Q: What does r²SCAN give for O8P2PbTi [C2/c]?
A: The hole mass (at 10° from the normal to the ab plane) is 2.3 m_e, the hole mass (along b) is 4.3 m_e and the hole mass (at 10° from a) is 7.1 m_e.